Computed values

Compound; Symmetry; System; Functional; Remark; Surface energy γ [J/m2]
AgSn₄Sb₅ (110); I4/mmm, no. 139; 12.0 Å film; PET-OMat-S (machine-learned potential); -; 0.2
half-Heusler ScNiSb; F-43m; (110) surface, 10.7 Å film; DFT-r2SCAN; -; 1.5
Ag₂SiTe₃ (010); Cc, no. 9; 13.3 Å film; HISS+SOC; doubtful: it includes the strain energy of another functional's geometry; 0.3
La2Pd2Sn; P4/mbm; (100) surface, 15.6 Å film; DFT-r2SCAN; -; 1.2
TaFePt₂ (100); I4/mmm, no. 139; 5.7 Å film; MACE-MPA-0 (machine-learned potential); -; 2.3
Si₃C₂Ge (100); Pmn2₁, no. 31; 6.2 Å film; DFT (LDA); doubtful: it includes the strain energy of another functional's geometry; 1.9
SrIrGe₃ (100); I4mm, no. 107; 8.9 Å film; DFT-r2SCAN; -; 0.9
Hf₆GeAs₂ (10-10); P-62m, no. 189; 18.7 Å film; HSE12s; doubtful: it includes the strain energy of another functional's geometry; 1.7
Au₄Al (010); Cmmm, no. 65; 9.7 Å film; MS-B86bl; doubtful: it includes the strain energy of another functional's geometry; 1.0
BaMgAg₂In (100); I-4m2, no. 119; 4.5 Å film; HISS; doubtful: it includes the strain energy of another functional's geometry; 0.7
NaCuF₃ (100); Pnma, no. 62; 8.3 Å film; DFT-PBEsol; -; 0.4
La₂WN₄ (001); Fddd, no. 70; 6.6 Å film; DFT-r2SCAN; -; 1.0
Ag₂HgGeS₃Te (010); Cm, no. 8; 8.0 Å film; PET-OMAD-S (machine-learned potential); -; 0.3
Ta₃TiC₃Si (010); Cm, no. 8; 7.6 Å film; DFT-HSE06; doubtful: it includes the strain energy of another functional's geometry; 3.4
BaSr₂Ca₃ (110); P4/mmm, no. 123; 13.0 Å film; DFT-HSE06; doubtful: it includes the strain energy of another functional's geometry; 0.3
PdGaO₂ (11-20); R-3m, no. 166; 4.4 Å film; SevenNet-0 (machine-learned potential); -; 0.9
Zr₂NbCN₂ (110); I4/mmm, no. 139; 9.0 Å film; r2SCAN+rVV10; -; 1.9
Ta₃WMo (010); C2/m, no. 12; 6.8 Å film; DFT-HSE06; doubtful: it includes the strain energy of another functional's geometry; 3.1
VSi2O6; C2/c; (001) surface, 5.0 Å film; DFT-r2SCAN; -; 1.6
ZrRhGe (010); Pnma, no. 62; 8.0 Å film; DFT (LDA); doubtful: it includes the strain energy of another functional's geometry; 2.4
HgP₂ (100); Pna2₁, no. 33; 14.7 Å film; DFT (LDA); doubtful: it includes the strain energy of another functional's geometry; 0.6
NbIr; Pmma; (100) surface, 20.5 Å film; DFT-r2SCAN; -; 2.3
Co3Si; Cmcm; (001) surface, 3.6 Å film; DFT-PBEsol; -; 2.8
B2 HfRu (110); Pm-3m, no. 221; 13.6 Å film; DFT-r2SCAN; -; 2.6
BaSnO₃ (11-20); R-3, no. 148; 8.5 Å film; DFT-r2SCAN; -; 0.8
ScTi₂Zn₆ (10-10); P6/mmm, no. 191; 6.4 Å film; r2SCAN+rVV10; -; 2.0
BaTlSb (10-10); P6₃mc, no. 186; 8.4 Å film; PET-OMat-S (machine-learned potential); -; 0.5
HfNH (110); F-43m, no. 216; 8.7 Å film; sX-LDA; doubtful: it includes the strain energy of another functional's geometry; 1.8
Ru₂RhAl₃ (110); P4/mmm, no. 123; 4.2 Å film; HISS+SOC; doubtful: it includes the strain energy of another functional's geometry; 2.7
MgLa₂ (001); Cmcm, no. 63; 14.3 Å film; HSE12s; doubtful: it includes the strain energy of another functional's geometry; 0.8
ZrIn₃ (100); I4/mmm, no. 139; 6.3 Å film; DFT-r2SCAN; -; 1.2
Ag₉Cu (110); P4/m, no. 83; 18.0 Å film; HISS; doubtful: it includes the strain energy of another functional's geometry; 1.0